{"compound": "an O vacancy with added S near the interface of amorphous SiO2 on amorphous InGaZnO4", "system": "0.3 Å into the amorphous SiO2 from interface 1", "method": "HISS", "remark": "one site in one model; not checked against measurements", "detachment energy of sulfur as a free atom, with the charge state staying at +1 [eV]": 2.56, "detachment energy of sulfur as a free atom, with the charge state staying at 0 [eV]": 4.30, "energy required to remove the S atom to a free atom, with the Fermi level at the CBM of amorphous InGaZnO4 [eV]": 4.30}